DFT results

formula, symmetry, method, heat of formation [eV/atom]
Sn₂SiGeO₈, No. 47, MACE-MPA-0 (machine-learned potential), -1.95
ordered PtIn₁.₅Al₀.₅, No. 65, AM05, -0.49